Simulation summary

r2SCAN predicts that Ba5Au4In (P4/mmm) has a mean Bader basin volume (Ba) of 28.1 Å³, a mean Bader basin volume (Au) of 36.5 Å³ and a mean Bader basin volume (In) of 44.0 Å³.
r2SCAN predicts that iridium diphosphide (IrP<sub>2</sub>) (P2<sub>1</sub>/c) has a bulk over shear modulus of 1.45, a longitudinal sound speed of 6.59 km/s, a transverse sound speed of 3.95 km/s, a mean sound speed of 4.37 km/s, a Debye temperature of 525 K and a minimum lattice thermal conductivity of 1.3 W/(m K).